DFT results

Task: estimate the r2SCAN meta-GGA result for a Ga atom (bonded to 4 O; 2.75 Å from the defect) at an O vacancy (charge +2; the missing O was bonded to 2 In, 1 Ga and 1 Zn; nearest metals Zn at 2.5 Å, In at 2.5 Å, Ga at 2.7 Å, In at 2.8 Å and Zn at 3.1 Å) in amorphous form of InGaZnO₄ (remark: not checked against measurements; a learned potential made the glass; without the cell's charged background, about 0.2 eV higher per unit of positive charge; with the core hole its sign may differ).
Answer: Ga 1s XPS binding energy shift (initial-state approximation) referenced to the mean of all Ga sites in the defect-free film 0.00 eV and initial-state gallium 1s core-electron binding energy minus that of the same atom without the defect -0.07 eV